[r²SCAN] Hf1 O11 Ta2 Zr2 (C2): computed minimum direct band gap = 3.97 eV
[r2SCAN+rVV10] Ga9 Sb13 (Amm2), (010) facet: surface formation energy = 0.17 J m⁻²
[G₀W₀@r2SCAN (with r2SCAN's spin-orbit coupling added)] Ga1 Hg1 In1 Te4 (P212121): computed min. direct gap (G0W0, incl. SOC) = 1.12 eV, computed minimum direct gap minus fundamental gap from G0W0 with spin-orbit coupling = 0.00 eV
[a photodiode's simulation (drift-diffusion, with HSE06's gap and AMSET on r2SCAN's bands)] In1 S3 Sb1 (Pnma), wavelength: 355, thickness: 2000, diameter: 80, bias: 5, gap: HSE06, bands: semilocal: photodetector bandwidth = 1.86 GHz, quantum efficiency under 355 nm illumination = 100 %, product of 3 dB bandwidth and QE = 1.86 GHz, J_sat = 258.4 A/cm²
[r²SCAN] δ′-LiAl3 (Pm-3m), (111) facet: surface formation energy = 0.81 J m⁻²
[HSE06+D3] Au1 Cd1 Cu1 Si1 Te4 (I-4): computed bandgap energy = 1.18 eV
[r²SCAN] In2 O1 Sc6 (Fm-3m): average volume per atom = 20.1 A^3/atom
[DD-r2SCANH with spin-orbit coupling] C2 Hf1 N4 (Pbcn): computed bandgap energy = 4.81 eV
[r2SCAN+U] perovskite CaMnO3 (Pnma), (121) facet: ionization potential = 6.64 eV
[Boltzmann equation in PET-MAD, on a structure that the potential relaxed and DFT didn't] Mg2ZnAs2 (I41/acd), temperature: 300: average κL at 300 K (MLIP, BTE) = 0.97 W/m-K, κph at 300 K along the most thermally conductive direction, from the BTE using a machine learning potential (MLP) = 1.11 W/m-K, smallest principal value of the MLIP-based BTE lattice thermal conductivity tensor at 300 K = 0.71 W/m-K, highest-to-lowest directional ratio of lattice thermal conductivity κl at 300 K obtained by solving the BTE with a machine learning potential (MLP) = 1.57, mean lattice contribution to the thermal conductivity at 300 K with all elements monoisotopic (Boltzmann equation, machine-learnt potential) = 0.98 W/m-K, mean frequency-normalised phonon linewidth at 300 K from MLIP-based Boltzmann transport = 3.35 %
[r²SCAN] AlSi4C4N (Pmc21): shear elastic modulus = 184 GPa, E-modulus = 433 GPa
[r²SCAN] Ge2 Si1 (Cmcm): ΔEf = 0.12 eV per atom
[r2SCAN+rVV10] Ag1 Li15 Mg9 Pd11 Sn12 (P3m1): energy width ΔE of the transparent range above the lowest plasmon resonance = 0.15 eV, spectral bandwidth of optical hyperbolicity = 0.00 eV, chroma C* = 61, lightness L* = 56, CIE a* = 60, yellowness (b*) = -12
[r²SCAN] CoNi2Cu (R-3m): bulk elastic modulus = 205 GPa
[r2SCAN+U, of the electrons alone, at long wavelengths] O11 V2 W2 (R-3m): birefringence Δn = 0.205, refraction index = 2.327
[HSE06] GaRh3S6 (P21): ΔEf = -0.68 eV per atom
[r2SCAN, intrinsic part, bands filled at 300 K] Po2 Ta1 Te3 (Cmcm): intrinsic spin Hall conductivity calculated with r²SCAN = 146 ħ/e S/cm, unconventional spin Hall conductivity (r²SCAN, spin polarisation along the spin flow) = 264 ħ/e S/cm
[r²SCAN] Bi1 O2 Rb1 (C2/c): average volume per atom = 21.4 A^3/atom
[r2SCAN+rVV10, from the Fermi surface] Hg1 In6 Te4 (P-1): mean intraband plasma frequency = 3.62 eV
[r²SCAN] Ge2Mo2N5 (P63/mmc): theoretical density = 6.71 g/cm3, cohesive energy per atom = 5.11 eV per atom, DOS at EF = 0.121 per eV per atom
[HSE06 with spin-orbit coupling where it matters, averaged at 300 K, over all directions] Rh1 Se1 Si1 (P21/c), carriers: holes: direction-averaged hole mass from HSE06 = 0.35 m_e
[HSE06] Cd4Te3S (R3m): computed minimum direct band gap = 1.06 eV
[r2SCANh] YTiTaO6 (P3): computed bandgap energy = 4.82 eV
[r²SCAN] O16 Sn3 Ti4 Zr1 (Pc): bulk elastic modulus = 187 GPa
[linear response in PBEsol] Th3P4-type La3S4: electron-phonon interaction constant λ = 1.18
[r²SCAN] Al1 Fe2 Mg1 N4 (I-4): average volume per atom = 11.1 A^3/atom
[r²SCAN] Mo1 N3 Y1 (C2/c): theoretical density = 5.06 g/cm3, formation energy with respect to competing phases = -63 meV atom⁻¹, cohesive energy per atom = 5.93 eV per atom
[HSEsol] Cs1 Cu1 Se4 Ti1 Zn1 (P2): computed bandgap energy = 2.52 eV
[Boltzmann equation in r2SCAN] Ba3 O15 Rb2 Ta2 W2 (P-3m1), temperature: 300: average lattice thermal conductivity at 300 K from the Boltzmann transport equation with r2SCAN = 2.32 W/m-K, r2SCAN phonon thermal conductivity κph in the direction of poorest heat conduction at 300 K = 0.92 W/m-K, lattice thermal conductivity anisotropy κ_max/κ_min at 300 K (r2SCAN) = 3.3, mean fractional phonon linewidth ⟨Γ/ω⟩ at T = 300 K from r²SCAN = 2.3 %, Wigner coherence term as a fraction of the total lattice thermal conductivity at 300 K (r2SCAN, Boltzmann transport) = 16.52 %
[PBEsol] Hf1 Re1 Ta1 W3 (R3m): net spin moment = 0.00 Bohr magnetons per atom
[HSE06] Ba2 Rb2 Sb2 Te2 Zr1 (C2/c): computed minimum direct band gap = 1.73 eV
[PBEsol] ZrMoGe (I4/mmm): average volume per atom = 17.3 A^3/atom